Computed values

compound  space group  functional  closest Si–O contact distance [angstrom]  closest Si–N contact distance [angstrom]  closest Yb–O contact distance [angstrom]
YbSi2O2N2  P1  r2SCAN  1.61  1.71  2.35